Simulation summary

When NbKO3 in R-3 is calculated with PBE0-1/3, the computed energy gap is 7.05 eV.

We ran r²SCAN on La2Pt2Mg in C2/m and found that its mean atomic volume is 23.9 Å^3/atom.

When In2Al2N2PAs in P1 is calculated with HSE, the E_mix (ref. In4N2PAs and Al4N2PAs, both I-4) is -12.27 meV/atom.

We ran PET-OMAD-S (machine-learned potential) on Mo2Nb3 in I4/mmm and found that its B0 is 188 GPa.

When TaMo4N5 in Amm2 is calculated with MACE-MPA-0 (machine-learned potential), the G_VRH is 182.6 GPa, the Hill Young's modulus EH is 476.6 GPa, the polycrystalline Poisson's ratio ν (Hill average) is 0.305, the longitudinal sound speed in the polycrystalline material is 7.913 km s⁻¹, the transverse acoustic velocity vT in polycrystalline form is 4.191 km s⁻¹ and the elastic Debye temperature θD is 644.4 K.

When TeO2 in Fdd2 (+1% uniaxial strain along [010]) is calculated with GGA-PBEsol (remark: doubtful: it relaxed to a cell whose proportions differ from the given one's by over 8%), the energy difference ΔE with respect to the unstrained lattice is 0.461 meV/atom and the uniaxial stress σ (positive in tension) is 1.001 GPa.

We ran PET-OMat-S (machine-learned potential) on SnPt3Sr2 in R-3m and found that its mean atomic volume is 21.9 Å^3/atom.

When Al3Ga3N4As2 in P3m1 is calculated with PET-OMat-S (machine-learned potential), the mean atomic volume is 14.7 Å^3/atom.

When Ga4Co3Fe in P4/mmm is calculated with HISS (remark: doubtful), the mean atomic volume is 13.3 Å^3/atom.

We ran GGA-PBEsol on Cs4HgP2 in R-3m and found that its hole effective mass (harmonic mean over directions) is 1.058 mₑ, its G_VRH is 6.51 GPa, its Hill Young's modulus EH is 16.98 GPa, its C11 is 24.31 GPa and its C12 is 10.10 GPa.

When CoTi2Na3O6 in C2/m is calculated with LDA (remark: doubtful: it includes the strain energy of another functional's geometry), the E_form is -2.47 eV per atom.

We ran N12 on YCuOSe in P4/nmm (at 2.5 GPa) and found that its mean atomic volume is 15.4 Å^3/atom.

When ZnO in P63mc is calculated with r²SCAN (remark: without LO-TO splitting), the top zone-centre optical mode is 564 cm⁻¹.

We ran HSE on Sc2Co5IrB4 in Cmmm and found that its density of states within about 0.4 eV of the Fermi energy is 0.217 states/eV per atom, its G_VRH is 154.5 GPa, its Hill Young's modulus EH is 383.6 GPa, its highest zone-center phonon frequency of the computed cell is 816.3 cm⁻¹, its polycrystalline Poisson's ratio ν (Hill average) is 0.241 and its longitudinal sound speed in the polycrystalline material is 7.427 km s⁻¹.

When TiSiO4 in I-4 is calculated with rigid-ion Morse (force field), the lowest zone-center optical phonon frequency (negative if imaginary) is 80.65 cm⁻¹.

We ran GGA-PBEsol on Al3Co2 in P-3m1 and found that its C33 is 312.2 GPa, its C44 is 81.60 GPa, its polycrystalline Poisson's ratio ν (Hill average) is 0.262, its longitudinal sound speed in the polycrystalline material is 7.285 km s⁻¹, its transverse acoustic velocity vT in polycrystalline form is 4.138 km s⁻¹ and its elastic Debye temperature θD is 577.9 K.